Crystal	Symmetry	Case	Theory	Remark	Substitutional energy [eV]
Cs$_{2}$InF$_{5}$	P4/mmm	Sr$_{Cs}$ center, 1 in 8	PET-MAD-S 1.6 (machine-learned potential)	-	-1.71
NiCuIn$_{3}$	P3m1	Zn$_{In}$ center (next to 3 Cu, 6 In and 2 Ni), 1 in 18	GGA-PBEsol	-	-0.11
FePt$_{2}$Ni	P4/mmm	Mn$_{Fe}$ center, 1 in 8	MACE-MPA-0 (machine-learned potential)	-	-0.43
gamma-Ge3N4	Fd-3m	Be substituting for Ge (6-fold site), 1 in 12	SevenNet-l3i5 (machine-learned potential)	-	0.71
Ga4As3Sb	Pmm2	Se substituting for As (site 1 of 2), 1 in 12	PET-MAD-S 1.6 (machine-learned potential)	-	-0.03
dilithium oxide	Pnma, no. 62	Rb substitutional on Li (3-fold site), sublattice concentration 1/32	r2SCAN+rVV10	-	3.97
6R-TaS$_{2}$	R3m	Ca$_{Ta}$ center (site 2 of 2), 1 in 8	PET-MAD-S 1.6 (machine-learned potential)	doubtful: it includes the strain energy of another functional's geometry	1.01
LiCu$_{2}$TaSe$_{4}$	P$\bar{4}$2m	Hf$_{Ta}$ center, 1 in 4	r²SCAN	-	-0.18
CdI2-type TiTe$_{2}$	-	Se$_{Te}$ center, 1 in 18	rev-vdW-DF2	-	-0.62
Ba2Nb5O9	P4/mmm	Cs substituting for Ba, 1 in 4	PET-MAD-S 1.6 (machine-learned potential)	-	2.44
Th$_{2}$N$_{2}$Se	P$\bar{3}$m1	Sb$_{Se}$ center, 1 in 6	r2SCAN+D4	doubtful: it includes the strain energy of another functional's geometry	3.72
ordered Hf$_{0.75}$Ti$_{0.25}$As	P3m1	vanadium replacing Ti, 1 in 4	GGA-PBEsol	-	1.39
CuInSiTe$_{4}$	I$\bar{4}$	Mn$_{Cu}$ center, 1 in 5	GAM	doubtful: it includes the strain energy of another functional's geometry	0.07
SrLa2Ag	P4mm	Ba substituting for Sr, 1 in 8	r²SCAN	-	0.09
SrZnO$_{2}$	P3$_{1}$21	N$_{O}$ center, 1 in 18	SevenNet-0 (machine-learned potential)	-	4.46
Ca$_{3}$Ga$_{5}$	P2$_{1}$/m	Ge$_{Ga}$ center (site 1 of 3), 1 in 20	r²SCAN	-	-0.33
Pt$_{2}$AuZn$_{7}$	P3m1	Ni$_{Pt}$ center (8-fold site), 1 in 6	HSE	-	1.61
ordered Cd$_{0.75}$Zn$_{0.25}$Se	P$\bar{4}$3m	Al$_{Zn}$ center, 1 in 4	rMS-RPBEl	doubtful: it includes the strain energy of another functional's geometry	0.28
Cu$_{2}$Cr$_{3}$SbS$_{8}$	R$\bar{3}$m	Zn$_{Cu}$ center, 1 in 4	r²SCAN	-	-1.02
CuInCr$_{4}$S$_{8}$	F$\bar{4}$3m	P$_{S}$ center (next to 3 Cr and 1 In), 1 in 16	MACE-MPA-0 (machine-learned potential)	-	1.33
C15 NbCr$_{2}$	Fd$\bar{3}$m	Ta$_{Cr}$ center, 1 in 16	SCAN	doubtful: it includes the strain energy of another functional's geometry	0.24
CdHg$_{4}$Zn$_{2}$Te$_{7}$	Imm2	Sb$_{Te}$ center (site 3 of 7), 1 in 14	GGA-PBEsol	-	1.10
YInO$_{3}$	Pnma	Ga$_{In}$ center, 1 in 8	SevenNet-0+D3(BJ) (machine-learned potential)	-	-0.70
Ca$_{2}$AgCu$_{3}$Sn$_{4}$	C222	Y$_{Ca}$ center, 1 in 6	GGA-PBEsol	-	-0.29